First-principles data

## tetragonal Ag₂CuSnSe₄ (space group I4̄, #82), neutral vacancy on the tin sublattice, 32-atom simulation cell
HISS results
density of electronic states g(E) within roughly 0.4 eV on either side of the Fermi level: 0.553 states/eV per atom

## tetragonal Ca₂Pd₇GaP₃ (space group I4̄m2, #119), neutral calcium antisite on the palladium site (site 3 of 4), 26-atom simulation cell
r²SCAN+D3(BJ) results
density of electronic states g(E) within roughly 0.4 eV on either side of the Fermi level: 0.374 states/eV per atom

## MoSi2-type Ti₂Pd (space group I4/mmm, #139), strontium-on-titanium substitution, site fraction 1/18
r2SCAN results
density of electronic states g(E) within roughly 0.4 eV on either side of the Fermi level: 0.791 states/eV per atom

## trigonal Mg₃ZrCu₈ (space group P3m1, #156), iron-on-copper substitution (site 1 of 4), site fraction 1/24
HSE12s results
density of electronic states g(E) within roughly 0.4 eV on either side of the Fermi level: 0.361 states/eV per atom
spin polarization P close to the Fermi level: -0.37 %
total magnetization of the cell: 2.698 μ_B
highest spin moment of any atom: 3.164 μ_B

## monoclinic Ta₂MoWSi₂C₆ (space group Cm, #8)
r2SCAN results
density of electronic states g(E) within roughly 0.4 eV on either side of the Fermi level: 0.386 states/eV per atom
G_Hill: 92.22 GPa
Young's modulus E in the Hill approximation: 243.2 GPa
TaMoSiC₃–TaWSiC₃ mixing energy (P3m1 endmembers as reference): -1.625 meV/atom
νH: 0.318
polycrystalline longitudinal sound velocity: 6.341 km s⁻¹

## hexagonal Mg₁₅Sb (space group P6̄m2, #187), copper-on-magnesium substitution (site 2 of 5), site fraction 1/45
r2SCAN results
density of electronic states g(E) within roughly 0.4 eV on either side of the Fermi level: 0.361 states/eV per atom

## tetragonal Zr₅IrGa₂ (space group I4/mmm, #139)
optB88-vdW results
density of electronic states g(E) within roughly 0.4 eV on either side of the Fermi level: 0.906 states/eV per atom

## Ca2Ir3PtSi4 (space group C222)
HSE06 results
density of electronic states g(E) within roughly 0.4 eV on either side of the Fermi level: 0.362 states/eV per atom

## orthorhombic Ti₂WPd₃Ge₃ (space group Amm2, #38), neutral vacancy on the germanium sublattice (next to 6 Pd, 2 Ti and 1 W), 36-atom simulation cell
r²SCAN+SOC results
density of electronic states g(E) within roughly 0.4 eV on either side of the Fermi level: 0.666 states/eV per atom

## orthorhombic Ta₂Ni₂GeSi (space group Pmc2₁, #26), aluminum-on-silicon substitution, site fraction 1/4
optPBE-vdW results
density of electronic states g(E) within roughly 0.4 eV on either side of the Fermi level: 0.581 states/eV per atom

## Mg7Sc (space group Fm-3m), Y substituting for Sc, 1 in 8
r2SCAN results
density of electronic states g(E) within roughly 0.4 eV on either side of the Fermi level: 0.687 states/eV per atom

## tetragonal LuCu₂O₄ (space group I4₁/a, #88), neutral vacancy on the copper sublattice, 28-atom simulation cell
r²SCAN+rVV10 results
density of electronic states g(E) within roughly 0.4 eV on either side of the Fermi level: 0.172 states/eV per atom
spin polarization P close to the Fermi level: 24.79 %
total magnetization of the cell: 0.999 μ_B
highest spin moment of any atom: 0.517 μ_B

## hexagonal iridium monoboride (space group P6̄m2, #187)
r2SCAN results
density of electronic states g(E) within roughly 0.4 eV on either side of the Fermi level: 0.325 states/eV per atom

## A15 V₃Ir
PBEsol results
density of electronic states g(E) within roughly 0.4 eV on either side of the Fermi level: 0.810 states/eV per atom

## hexagonal Ba₂SrAg₆ (space group P6/mmm, #191), lead-on-silver substitution, with 16.7% lead
SCAN results
density of electronic states g(E) within roughly 0.4 eV on either side of the Fermi level: 0.544 states/eV per atom

## tetragonal Sc₂IrO₆ (space group P4₂/mnm, #136), strontium-on-scandium substitution, site fraction 1/8
r²SCAN+SOC results
density of electronic states g(E) within roughly 0.4 eV on either side of the Fermi level: 0.498 states/eV per atom

## trigonal W₃SnS₇Se (space group P3m1, #156)
r²SCAN+SOC results
density of electronic states g(E) within roughly 0.4 eV on either side of the Fermi level: 0.049 states/eV per atom

## YRh2Pt (space group C2/m), neutral Y vacancy (16-fold site), 36-atom cell
HSE06 results
density of electronic states g(E) within roughly 0.4 eV on either side of the Fermi level: 0.523 states/eV per atom

## monoclinic Y₃Co₇Si₂ (space group C2/m, #12), gallium-on-silicon substitution, site fraction 1/6
PBEsol results
remark: doubtful: it relaxed to a cell whose proportions differ from the given one's by over 8%
density of electronic states g(E) within roughly 0.4 eV on either side of the Fermi level: 1.043 states/eV per atom
spin polarization P close to the Fermi level: -22.66 %
total magnetization of the cell: 7.567 μ_B
highest spin moment of any atom: 1.144 μ_B

## orthorhombic Sr₅Ga₂Sn (space group Fmmm, #69), neutral vacancy on the strontium sublattice (8-fold site), 32-atom simulation cell
HSE06 results
density of electronic states g(E) within roughly 0.4 eV on either side of the Fermi level: 0.568 states/eV per atom

## tetragonal Ti₈FeCo₇ (space group I4/mmm, #139), closely spaced dopants
r2SCAN results
density of electronic states g(E) within roughly 0.4 eV on either side of the Fermi level: 0.576 states/eV per atom
spin polarization P close to the Fermi level: 60.49 %
total magnetization of the cell: 12.32 μ_B
highest spin moment of any atom: 1.430 μ_B
pairwise interaction energy ΔE_int (positive = repulsive): 0.015 eV

## orthorhombic Sc₃PtC (space group Imma, #74), neutral vacancy on the carbon sublattice, 30-atom simulation cell
r2SCAN results
density of electronic states g(E) within roughly 0.4 eV on either side of the Fermi level: 0.819 states/eV per atom

## trigonal TiMoCN (space group P3̄m1, #164), neutral titanium antisite on the molybdenum site, 32-atom simulation cell
r2SCAN results
density of electronic states g(E) within roughly 0.4 eV on either side of the Fermi level: 0.474 states/eV per atom

## orthorhombic Hf₂O (space group Pnnm, #58), chlorine-on-oxygen substitution, site fraction 1/8
HSE06 results
density of electronic states g(E) within roughly 0.4 eV on either side of the Fermi level: 0.250 states/eV per atom